DFT results

hexagonal Nb4GaSnC2 (P-6m2) was studied in PBEsol + SOC, where its phonon energy below which half of the resistivity at 77 K lies equals 18 meV.
Within PBEsol + SOC, tetragonal TaRh2Zn (I4/mmm) is found to have a phonon energy below which half of the resistivity at 77 K lies of 12 meV.
Within r²SCAN, cubic Mg6Cu16Si7 (Fm-3m) is found to have a phonon energy below which half of the resistivity at 77 K lies of 15 meV.
Within r²SCAN, hexagonal CaMgGa (P-62m) is found to have a phonon energy below which half of the resistivity at 77 K lies of 12 meV.